Computed values

Calculations on a (20-1) slab of Ti4ZrN in C2/c, #15 (top layer a half layer of N, then ZrTi4) with r2SCAN yield a directionally averaged tensile surface stress of 0.9 N/m.